Sr2Sn3O8 (space group C2/m), temperature: 300, mass of: Sn, mass: 47.9
functional: Boltzmann equation in the hybrid HSE06, with Sn's mass set to 47.9
relative coherence contribution to the lattice thermal conductivity at 300 K (BTE, HSE06, mass of one element modified): 3.38 %
4ph share of the total scattering rate of heat-carrying phonons at 300 K (HSE06 phonon BTE, mass substitution on one element): 3.4 %
κL-weighted median phonon MFP at 300 K (HSE06 BTE, one element's atomic mass modified): 62.0 nm
HSE06 phonon BTE thermal conductivity in the a direction at 300 K with a modified mass for one atomic species: 7.50 W/(m·K)
κph,b (300 K, HSE06 BTE, modified mass for one atomic species): 8.91 W/(m·K)
lattice thermal conductivity along the c axis at 300 K (BTE, HSE06) with the atomic mass of one element altered: 10.53 W/(m·K)

CaFe2O4-type SrY2O4, temperature: 300, mass of: Sr, mass: 9.0
functional: Boltzmann equation in the hybrid HSE06, with Sr's mass set to 9
relative coherence contribution to the lattice thermal conductivity at 300 K (BTE, HSE06, mass of one element modified): 9.49 %
4ph share of the total scattering rate of heat-carrying phonons at 300 K (HSE06 phonon BTE, mass substitution on one element): 10.9 %
κL-weighted median phonon MFP at 300 K (HSE06 BTE, one element's atomic mass modified): 17.1 nm
HSE06 phonon BTE thermal conductivity in the a direction at 300 K with a modified mass for one atomic species: 3.36 W/(m·K)
κph,b (300 K, HSE06 BTE, modified mass for one atomic species): 9.04 W/(m·K)
lattice thermal conductivity along the c axis at 300 K (BTE, HSE06) with the atomic mass of one element altered: 3.19 W/(m·K)

CuIn2Se3I (space group Cm), temperature: 300, mass of: I, mass: 19.0
functional: Boltzmann equation in the hybrid HSE06, with I's mass set to 19
relative coherence contribution to the lattice thermal conductivity at 300 K (BTE, HSE06, mass of one element modified): 2.50 %
4ph share of the total scattering rate of heat-carrying phonons at 300 K (HSE06 phonon BTE, mass substitution on one element): 14.7 %
κL-weighted median phonon MFP at 300 K (HSE06 BTE, one element's atomic mass modified): 62.5 nm
HSE06 phonon BTE thermal conductivity in the a direction at 300 K with a modified mass for one atomic species: 2.64 W/(m·K)
κph,b (300 K, HSE06 BTE, modified mass for one atomic species): 4.77 W/(m·K)
lattice thermal conductivity along the c axis at 300 K (BTE, HSE06) with the atomic mass of one element altered: 2.41 W/(m·K)

ordered Sc0.5Ga0.5N (space group Pmc21), temperature: 300, mass of: Sc, mass: 300.0
functional: Boltzmann equation in the hybrid HSE06, with Sc's mass set to 300
relative coherence contribution to the lattice thermal conductivity at 300 K (BTE, HSE06, mass of one element modified): 0.30 %
4ph share of the total scattering rate of heat-carrying phonons at 300 K (HSE06 phonon BTE, mass substitution on one element): 3.7 %
κL-weighted median phonon MFP at 300 K (HSE06 BTE, one element's atomic mass modified): 153.8 nm
HSE06 phonon BTE thermal conductivity in the a direction at 300 K with a modified mass for one atomic species: 40.40 W/(m·K)
κph,b (300 K, HSE06 BTE, modified mass for one atomic species): 21.33 W/(m·K)
lattice thermal conductivity along the c axis at 300 K (BTE, HSE06) with the atomic mass of one element altered: 28.80 W/(m·K)

Ca3(BO3)P (space group P63/mmc), temperature: 300, mass of: Ca, mass: 87.6
functional: Boltzmann equation in the hybrid HSE06, with Ca's mass set to 87.6
relative coherence contribution to the lattice thermal conductivity at 300 K (BTE, HSE06, mass of one element modified): 9.59 %
4ph share of the total scattering rate of heat-carrying phonons at 300 K (HSE06 phonon BTE, mass substitution on one element): 8.3 %
κL-weighted median phonon MFP at 300 K (HSE06 BTE, one element's atomic mass modified): 24.2 nm
HSE06 phonon BTE thermal conductivity in the a direction at 300 K with a modified mass for one atomic species: 2.22 W/(m·K)
κph,b (300 K, HSE06 BTE, modified mass for one atomic species): 2.22 W/(m·K)
lattice thermal conductivity along the c axis at 300 K (BTE, HSE06) with the atomic mass of one element altered: 2.73 W/(m·K)

CuZn2GaS4 (space group I-42m), temperature: 300, mass of: Ga, mass: 114.8
functional: Boltzmann equation in the hybrid HSE06, with Ga's mass set to 114.8
relative coherence contribution to the lattice thermal conductivity at 300 K (BTE, HSE06, mass of one element modified): 1.34 %
4ph share of the total scattering rate of heat-carrying phonons at 300 K (HSE06 phonon BTE, mass substitution on one element): 14.4 %
κL-weighted median phonon MFP at 300 K (HSE06 BTE, one element's atomic mass modified): 315.5 nm
HSE06 phonon BTE thermal conductivity in the a direction at 300 K with a modified mass for one atomic species: 15.49 W/(m·K)
κph,b (300 K, HSE06 BTE, modified mass for one atomic species): 15.49 W/(m·K)
lattice thermal conductivity along the c axis at 300 K (BTE, HSE06) with the atomic mass of one element altered: 16.07 W/(m·K)

CuIn2AsS2 (space group I-4m2), temperature: 300, mass of: S, mass: 75.0
functional: Boltzmann equation in the hybrid HSE06, with S's mass set to 75
relative coherence contribution to the lattice thermal conductivity at 300 K (BTE, HSE06, mass of one element modified): 2.39 %
4ph share of the total scattering rate of heat-carrying phonons at 300 K (HSE06 phonon BTE, mass substitution on one element): 16.6 %
κL-weighted median phonon MFP at 300 K (HSE06 BTE, one element's atomic mass modified): 172.7 nm
HSE06 phonon BTE thermal conductivity in the a direction at 300 K with a modified mass for one atomic species: 5.49 W/(m·K)
κph,b (300 K, HSE06 BTE, modified mass for one atomic species): 5.49 W/(m·K)
lattice thermal conductivity along the c axis at 300 K (BTE, HSE06) with the atomic mass of one element altered: 4.79 W/(m·K)

CuZn2AlTe4 (space group I-42m), temperature: 300, mass of: Al, mass: 67.2
functional: Boltzmann equation in the hybrid HSE06, with Al's mass set to 67.2
relative coherence contribution to the lattice thermal conductivity at 300 K (BTE, HSE06, mass of one element modified): 1.14 %
4ph share of the total scattering rate of heat-carrying phonons at 300 K (HSE06 phonon BTE, mass substitution on one element): 15.4 %
κL-weighted median phonon MFP at 300 K (HSE06 BTE, one element's atomic mass modified): 197.3 nm
HSE06 phonon BTE thermal conductivity in the a direction at 300 K with a modified mass for one atomic species: 10.30 W/(m·K)
κph,b (300 K, HSE06 BTE, modified mass for one atomic species): 10.30 W/(m·K)
lattice thermal conductivity along the c axis at 300 K (BTE, HSE06) with the atomic mass of one element altered: 10.70 W/(m·K)